Q: What does DFT (PBEsol) give for a Se atom occupying a Te lattice site (Se_{Te}) in NaLiTe (space group Pnma, No. 62) (site fraction 1/8)?
A: The lattice constant a is 7.574 Å, the lattice constant b is 4.521 Å, the lattice constant c is 8.208 Å, the mean distance from the doped site to its 9 nearest neighbours is 2.932 Å and the change in volume per atom is -2.425 %.

Task: estimate the r2SCAN meta-GGA result for an Al atom occupying a Sn lattice site (Al_{Sn}) (site 1 of 3) in Fe5Sn7 (space group I4mm, No. 107) (site fraction 1/21).
Answer: lattice constant a 8.478 Å, lattice constant c 6.499 Å, mean distance from the doped site to its 5 nearest neighbours 2.665 Å and change in volume per atom -1.212 %

Task: estimate the r2SCAN meta-GGA result for Pb substituting for Al in Ca2Pd4AlGe3 (space group P-4m2) (1 in 4).
Answer: lattice constant a 4.235 Å, lattice constant c 10.57 Å, mean distance from the doped site to its 4 nearest neighbours 2.722 Å and change in volume per atom 1.786 %

Task: estimate the r2SCAN meta-GGA result for Sr substituting for Ti in AlB2-type TiB2 (space group P6/mmm) (1 in 8).
Answer: lattice constant a 3.068 Å, lattice constant c 3.374 Å, mean distance from the doped site to its 12 nearest neighbours 2.542 Å and change in volume per atom 7.681 %

Task: estimate the r2SCAN meta-GGA result for a B atom occupying a N lattice site (B_{N}) in Zr2ZnN (space group P63/mmc, No. 194) (with 25% boron).
Answer: lattice constant a 3.306 Å, lattice constant c 14.14 Å, mean distance from the doped site to its 6 nearest neighbours 2.345 Å and change in volume per atom 2.641 %

Q: What does HSE06 hybrid DFT give for a Sn atom occupying an Al lattice site (Sn_{Al}) in hexagonal caesium tetrafluoroaluminate (space group P-62m, No. 189) (site fraction 1/6)?
A: The lattice constant a is 9.691 Å, the lattice constant c is 3.858 Å, the mean distance from the doped site to its 6 nearest neighbours is 2.123 Å and the change in volume per atom is 6.531 %.

Task: estimate the r2SCAN meta-GGA result for Mg14GaSn (space group P4/mmm, No. 123).
Answer: lattice constant a 6.277 Å and lattice constant c 8.928 Å

Task: estimate the r2SCAN meta-GGA result for In4Ga3P6As (space group Imm2, No. 44).
Answer: lattice constant a 4.052 Å, lattice constant b 4.053 Å and lattice constant c 40.38 Å

Task: estimate the r2SCAN meta-GGA result for a Li atom occupying a Zn lattice site (Li_{Zn}) in Zr3IrRhAuZn3 (space group P3, No. 143) (site fraction 1/9).
Answer: lattice constant a 7.276 Å, lattice constant c 3.382 Å, mean distance from the doped site to its 4 nearest neighbours 2.636 Å and change in volume per atom 0.008 %

Task: estimate the r2SCAN meta-GGA result for an Al atom occupying a Sn lattice site (Al_{Sn}) in TiSn3S7Se (space group R3m, No. 160) (site fraction 1/6).
Answer: lattice constant a 7.438 Å, lattice constant c 17.17 Å, mean distance from the doped site to its 6 nearest neighbours 2.466 Å and change in volume per atom -2.686 %

Task: estimate the r2SCAN meta-GGA result for In substituting for Sb in YPd6Sb (space group P4/mmm) (1 in 4).
Answer: lattice constant a 5.712 Å, lattice constant c 4.090 Å, mean distance from the doped site to its 12 nearest neighbours 2.862 Å and change in volume per atom -0.108 %

Q: What does r2SCAN meta-GGA give for copper aluminum selenide (space group P42/m, No. 84)?
A: The lattice constant a is 5.857 Å and the lattice constant c is 6.155 Å.